DFT results

| Crystal | Space group | Functional | Remark | Result |
|---|---|---|---|---|
| ZnHgTe2 | P3m1 | r²SCAN+SOC | doubtful: it includes the strain energy of another functional's geometry | E_form -0.37 eV/atom |
| rhombohedral MgInAlO4 | R3m, no. 160 | PBEsol | - | lowest Γ-point phonon frequency excluding acoustic modes (imaginary reported as negative) 117.7 cm^-1; average electronic part of the relative permittivity 3.642; polarization-averaged long-wavelength refractive index 1.908; optical birefringence (extraordinary minus ordinary) -0.090 |